DFT results

With r2SCAN ΔSCF on r2SCAN+rVV10 geometries, we obtain for a Si atom (in C6H18N3Si; bonded to 3 N, and to O of the surface) of the adsorbed product of the step O-H* + SiH(NMe2)3 → O-Si(NMe2)3* + H2 on α-cristobalite SiO₂(101) slab with single (Q3) silanols at a coverage of 4.9 nm⁻² (coverage = 0.61/nm2) (remark: not checked against measurements; the product may have lower forms) a core-level Si 2p3/2 binding-energy shift (relative to Si bonded to H and 3 N in gaseous SiH(NMe2)3) of 0.88 eV, an initial-state part of the Si 2p3/2 shift (relative to Si bonded to H and 3 N in gaseous SiH(NMe2)3) of 1.40 eV and a final-state (screening) part of the Si 2p3/2 shift (relative to Si bonded to H and 3 N in gaseous SiH(NMe2)3) of -0.52 eV.